{"compound": "Sn₂Ge₂Se₂TeS", "space_group": "Pm", "method": "optB88-vdW", "electron effective mass m* [m₀]": 0.30}